Within HSE06, a (0 0 1)-oriented surface of AlAg [#11] (d_slab = 6.6 Å) (remark: doubtful) is found to have a density of states N(E) averaged over approximately E_F ± 0.2 eV of 0.194 states/eV per atom. Within HSE06, a film with its surfaces parallel to the (001) planes of CuSnBaSe3 (slab thickness of about 9 Å, indexed in the ordered cell, Se atoms nearest the surface replaced with Te) is found to have a density of states N(E) averaged over approximately E_F ± 0.2 eV of 0.190 states/eV per atom. Within HSE06, a (1 0 0)-oriented surface of Au3SrSi2 [#12] (d_slab = 21.9 Å) is found to have a density of states N(E) averaged over approximately E_F ± 0.2 eV of 0.259 states/eV per atom. SnPd3Ag2 [#12] was studied in r²SCAN, where its density of states N(E) averaged over approximately E_F ± 0.2 eV equals 0.316 states/eV per atom.